Calculated properties

Q: What does r2SCAN with HSE06 band edges give for interstitial C in hexagonal La2O3 [P-3m1] (with the pure elements as reservoirs) (remark: a lower state may be missing; not checked against measurements)?
A: The midgap formation energy is 3.56 eV and the thermodynamically stable charge state at E_F = E_VBM + E_g/2 is 4 e.

Q: What does r2SCAN+rVV10 with HSE06 band edges give for Sb_S in 2H-MoS2 [P63/mmc] (atoms exchanged with reservoirs of the pure elements) (remark: not converged with the cell's size; not checked against measurements)?
A: The midgap formation energy is 2.06 eV and the thermodynamically stable charge state at E_F = E_VBM + E_g/2 is -1 e.